r²SCAN predicts that monoclinic SrSi4O9 [C2] has a density of 2.87 g/cm³, an energy above competing phases of 42 meV/atom and a cohesive energy of 6.33 eV/atom. r²SCAN gives BaCaH4 [Pnma] a density of 3.40 g/cm³, an energy above competing phases of 81 meV/atom and a cohesive energy of 2.82 eV/atom. r²SCAN predicts that tetragonal Cu9O2 [P-4m2] has a density of 7.49 g/cm³, an energy above competing phases of 110 meV/atom, a cohesive energy of 3.87 eV/atom and a states at Fermi level of 0.29 per eV per atom. r²SCAN predicts that rhombohedral ScTiN [R-3m] has a density of 4.19 g/cm³, a cohesive energy of 5.86 eV/atom and a states at Fermi level of 0.47 per eV per atom. GGA-PBEsol gives Ta3Sn [Pm-3n] a density of 15.10 g/cm³, an energy above competing phases of 2 meV/atom and a states at Fermi level of 1.36 per eV per atom. PBE0 predicts that orthorhombic NaTl11Pa4F32 [Amm2] has a density of 6.80 g/cm³. r²SCAN gives orthorhombic Cd2Zn2PSeSBr [P222_1] a density of 4.80 g/cm³ and an energy above competing phases of 47 meV/atom. r2SCAN+rVV10 predicts that tetragonal AgCuIn2Te4 [I-42m] has a density of 5.99 g/cm³ and a cohesive energy of 3.13 eV/atom. r²SCAN gives rhombohedral Co18Ni14IrCu7 [R3m] a density of 9.64 g/cm³, an energy above competing phases of 26 meV/atom, a cohesive energy of 4.61 eV/atom and a states at Fermi level of 0.70 per eV per atom. DFT-LDA predicts that trigonal Hf6Ta3Sn4C6 [P-3m1] has a density of 12.55 g/cm³, an energy above competing phases of 5 meV/atom and a states at Fermi level of 0.31 per eV per atom. r2SCAN+rVV10 predicts that orthorhombic Rb2Co3Ga13 [Pmma] has a density of 6.25 g/cm³, an energy above competing phases of 49 meV/atom, a cohesive energy of 3.28 eV/atom and a states at Fermi level of 0.28 per eV per atom. r²SCAN gives NiIrSi [F-43m] a density of 11.49 g/cm³, an energy above competing phases of -10 meV/atom, a cohesive energy of 6.06 eV/atom and a states at Fermi level of 0.39 per eV per atom.